Task: estimate the r²SCAN result for a (110) slab of Co₄CuGa₅ in P4/mmm (6.0 Å film) (remark: doubtful).
Answer: net moment 0.37 μB per atom

Task: estimate the PBEsol result for CaH4O2Br2 in C2/m.
Answer: mean distance from Br to its 2 nearest neighbours 2.286 Å